Computed values

1. gaseous TiMe2⁺, doublet, cation of: dimethyltitanium: ωB97X-D3(BJ) Ti–C distance (center to ligand) 2.014 Å, angle between two Ti–C bonds 116 degrees
2. gaseous TiEtCl3: PBE0-D3(BJ) Ti-C internuclear separation (center-ligand) 2.022 Å, Ti-Cl internuclear separation (center-ligand) 2.183 Å, IAO net atomic charge on the central titanium atom 1.24 e, QTAIM charge on the central Ti 1.99 e
3. gaseous Ti(CH2SiMe3)Cl3⁻, doublet, anion of: trichloro(trimethylsilylmethyl)titanium: ωB97X-D3(BJ) Ti–C distance (center to ligand) 2.100 Å, shortest center-to-ligand Ti-Cl distance 2.299 Å, largest Ti–Cl separation between centre and ligand 2.306 Å, smallest C–Ti–Cl bond angle 102 degrees, θ$_{max}$(C–Ti–Cl) 111 degrees, smallest ∠(Cl–Ti–Cl) 108 degrees
4. product complex for the gas-phase ligand-exchange reaction Ti(CH$_3$)Cl$_3$ + BH$_3$ → TiHCl$_3$ + BH$_2$CH$_3$, singlet: ωB97X-D3(BJ) distance between the Ti and C atoms whose bond is broken in the reaction 3.69 Å, Mayer bond order for the titanium–carbon bond that undergoes cleavage in the reaction 0.00, distance between the B and H atoms whose bond is broken in the reaction 1.27 Å, Mayer bond order for the boron–hydrogen bond that undergoes cleavage in the reaction 0.64, d(Ti–H) for the bond formed by the reaction 1.91 Å, Ti-H MBO (bond formed on reaction) 0.32
5. gaseous TiEt: PBE0-D3(BJ) (remark: a ground state's spin is unsure) Ti-C internuclear separation (center-ligand) 2.111 Å, IAO net atomic charge on the central titanium atom 0.44 e, QTAIM charge on the central Ti 0.57 e
6. the transition state of the gas-phase silylation Ti(N(CH3)2)3Cp + SiH4 → Ti(N(CH3)2)3(SiH3) + CpH, singlet path: ωB97X-D3(BJ) breaking Ti–C bond length 2.44 Å, MBO(Ti–C) for the breaking bond 0.73, breaking H–Si bond length 2.07 Å, MBO(H–Si) for the breaking bond 0.27, interatomic distance R(Ti-Si) of the incipient bond 2.69 Å, Mayer bond index for the forming Ti-Si bond 0.60
7. gaseous TiPhCl3⁺, doublet, cation of: trichloro(phenyl)titanium: ωB97X-D3(BJ) Ti–C distance (center to ligand) 2.139 Å, Ti–Cl distance (center to ligand) 2.134 Å, smallest C–Ti–Cl bond angle 101 degrees, θ$_{max}$(C–Ti–Cl) 104 degrees, angle between two Ti–Cl bonds 115 degrees
8. gaseous Ti(iPr)4: PBE0-D3(BJ) Ti-C internuclear separation (center-ligand) 2.083 Å, IAO net atomic charge on the central titanium atom 1.36 e, QTAIM charge on the central Ti 1.88 e
9. gaseous TiMeF3⁺, doublet, cation of: trifluoro(methyl)titanium: ωB97X-D3(BJ) R_Ti–C 2.357 Å, Ti–F distance (center to ligand) 1.707 Å, smallest C–Ti–F bond angle 103 degrees, θ$_{max}$(C–Ti–F) 104 degrees, angle between two Ti–F bonds 115 degrees
10. gaseous Ti(vinyl)4⁻, doublet, anion of: tetravinyltitanium: ωB97X-D3(BJ) Ti–C distance (center to ligand) 2.147 Å, smallest ∠(C–Ti–C) 104 degrees, widest angle at titanium between two Ti–C bonds 113 degrees
11. gas-phase formation of TiHCl$_3$ and BH$_2$CH$_3$ from Ti(CH$_3$)Cl$_3$ and BH$_3$ via ligand exchange: ωB97X-D3(BJ) Ti–C bond distance (reacting bond, first reactant) 2.01 Å, Mayer bond order (MBO) of the reactive Ti–C bond in the first reactant 1.20, Hirshfeld partial charge on the Ti atom of the first reactant 0.45 e, R_B–H (reacting bond in reactant 2) 1.20 Å, Mayer's bond order for the reacting boron-hydrogen bond in the second-listed reactant 0.98, B Hirshfeld charge (reactant 2) 0.18 e
12. gaseous TiPhCl3: PBE0-D3(BJ) Ti-C internuclear separation (center-ligand) 2.015 Å, Ti-Cl internuclear separation (center-ligand) 2.179 Å, IAO net atomic charge on the central titanium atom 1.23 e, QTAIM charge on the central Ti 2.02 e
13. gaseous Ti(CF3)Cl3⁻, doublet, anion of: trichloro(trifluoromethyl)titanium: ωB97X-D3(BJ) R_Ti–C 2.177 Å, shortest center-to-ligand Ti-Cl distance 2.263 Å, largest Ti–Cl separation between centre and ligand 2.281 Å, smallest C–Ti–Cl bond angle 101 degrees, θ$_{max}$(C–Ti–Cl) 106 degrees, smallest ∠(Cl–Ti–Cl) 108 degrees
14. gas-phase formation of Ti(C$_2$H$_5$)Cl$_3$ and Al(C$_2$H$_5$)$_2$Cl from TiCl$_4$ and Al(C$_2$H$_5$)$_3$ via ligand exchange: ωB97X-D3(BJ) r_Ti–C (new bond in product 1) 2.01 Å, Mayer bond order of the first product's new titanium–carbon bond 1.14, net atomic charge of Ti in the first product by Hirshfeld partitioning 0.44 e, interatomic distance R(Al-Cl) of the newly created bond in the second product 2.11 Å, second-product Mayer bond order for the newly created Al–Cl bond 1.14, Hirshfeld atomic charge of Al in the second reaction product 0.56 e
15. gaseous TiMe: PBE0-D3(BJ) Ti-C internuclear separation (center-ligand) 2.107 Å, IAO net atomic charge on the central titanium atom 0.46 e, QTAIM charge on the central Ti 0.60 e
16. reaction of Ti(CH$_3$)Cl$_3$ with SiH$_4$ to form Ti(SiH$_3$)Cl$_3$ and CH$_4$ in the gas phase: ωB97X-D3(BJ) Ti–C bond distance (reacting bond, first reactant) 2.01 Å, Mayer bond order (MBO) of the reactive Ti–C bond in the first reactant 1.20, Hirshfeld partial charge on the Ti atom of the first reactant 0.45 e, R_H–Si (reacting bond in reactant 2) 1.48 Å, Mayer's bond order for the reacting hydrogen-silicon bond in the second-listed reactant 0.96
17. gaseous TiMe3⁻, triplet, anion of: trimethyltitanium: ωB97X-D3(BJ) (remark: a ground state's spin is unsure) Ti–C distance (center to ligand) 2.222 Å, smallest ∠(C–Ti–C) 109 degrees, widest angle at titanium between two Ti–C bonds 127 degrees
18. gaseous Ti(tBu)Cl3, name: (tert-butyl)trichlorotitanium: ωB97X-D3(BJ) Ti–C distance (center to ligand) 2.022 Å, Ti–Cl distance (center to ligand) 2.189 Å, bond angle ∠(C–Ti–Cl) 106 degrees, angle between two Ti–Cl bonds 113 degrees
19. gaseous TiMeCl⁺, doublet, cation of: chloro(methyl)titanium: ωB97X-D3(BJ) R_Ti–C 1.995 Å, R_Ti–Cl 2.144 Å, bond angle ∠(C–Ti–Cl) 117 degrees